Calculated properties

With LAK, we obtain for V$_3$Cr$_3$Ge$_2$ (#25) a density of states within about 0.2 eV of the Fermi level of 0.449 states/eV per atom.
With DFT-HSE06, we obtain for Ga$_3$Te$_2$Se$_2$ (#12) a density of states within about 0.2 eV of the Fermi level of 0.198 states/eV per atom.